Compound; Symmetry; System; Theory; Remark; Average DOS within approximately ±0.2 eV of the Fermi level [states/eV per atom]
Ca2IrZn6; P-3m1; (0001) surface, 6.0 Å film; optPBE-vdW; doubtful; 0.563
(10-10) TiRuP surface; P-62m; 10.7 Å thick layer; r2SCAN+SOC; -; 0.701